Computed values

MoI3 in P63/mcm | optB88-vdW//rev-vdW-DF2 (remark: not checked against measurements; has imaginary modes; open d shells are described poorly without a U) | harmonic enthalpy of formation at 298 K (from solid Mo and I2 gas at 1 bar): -0.549 eV/atom